Simulation summary

- PtZnIn4 (P4/mmm): DFT-r2SCAN density of states at the Fermi energy including spin-orbit interaction 0.34 per eV per atom
- CaCuLa (I4mm): r²SCAN+rVV10 DOS at the Fermi level 0.98 per eV per atom
- Be2CaRb2S4 (C2/m): r²SCAN shifted to the HSE06 gap refractive index along c* at a wavelength of 589 nm 2.04, refractive index along the a axis at 589 nm 2.07, refractive index along the b axis at 589 nm 2.08
- Cu2Ga4Ti3 (C2/m): DFT-r2SCAN lightness (L*) 71, a* (CIELAB colour) 4, CIELAB yellow-blue coordinate b* 3, CIELAB chroma 5